Simulation summary

CCSD(T) embedded in RPA+ gives Cu migration by the interstitial mechanism in Si (diamond-cubic, charge +1) a three-dimensional diffusion barrier of 0.11 eV.
DFT (r2SCAN) predicts that C(i) diffusion in bulk 2H-tungsten disulfide (P63/mmc) (q=0) has an E_mig within the (0 0 1) plane of 2.63 eV and a 3D migration energy E_m (upper bound) of 3.15 eV.
r²SCAN on a learned potential's paths gives Ca(i) diffusion in ZnCaSi (P63/mmc) (path: the easiest) an E_m of 0.78 eV.
DFT (r2SCAN) gives As migration by the interstitial mechanism in SiO2 (P3221) (α-quartz, charge -1) a migration barrier along [0 0 1] of 0.84 eV and a 3D migration energy E_m (upper bound) of 1.23 eV.
r²SCAN on a learned potential's paths gives La(i) diffusion in La3Si2 (P4/mbm) (path: the easiest) an E_m of 0.14 eV.
DFT (r2SCAN) predicts that Ar(i) diffusion in zinc blende boron arsenide (F-43m) (q=0) has a three-dimensional migration energy of 1.81 eV.
RPA+ on r²SCAN's orbitals gives V(O)-mediated N(O) diffusion in wurtzite beryllium oxide (q=-1) (remark: At the highest saddle the closed shell isn't the lowest electronic state; this method missed its lab check) an E_mig (within the (0 0 1) plane) of 5.35 eV.
hybrid DFT (HSE06) predicts that B migration by the interstitial mechanism in CdTe (F-43m) (zinc-blende, charge +3) has a three-dimensional migration energy of 1.25 eV.